{"compound": "Ti₂PS₂", "space_group": "R-3m, no. 166", "system": "sheet, N = 2 layers", "method": "vdW-DF3-opt2", "work function [eV]": 5.80}
{"compound": "InPd", "space_group": "Pm-3m, no. 221", "system": "Si-for-In substitution, substituted fraction x = 1/16", "method": "DFT (PBEsol)", "remark": "doubtful", "substitution energy [eV]": 0.47}
{"compound": "scheelite-type zirconium silicate", "system": "Cr-for-Zr substitution, substituted fraction x = 1/8", "method": "HSE06 hybrid DFT", "computed occupied-unoccupied gap [eV]": 1.435, "cell spin magnetic moment [μB]": 2, "largest atomic spin magnetic moment [μB]": 2.060}
{"compound": "Ni₆Ge₂Si", "space_group": "P-62m, no. 189", "system": "(10-10) surface plane, 11.1 Å thin film", "method": "MACE-MPA-0 (machine-learned potential)", "surface energy σ [J/m^2]": 1.76}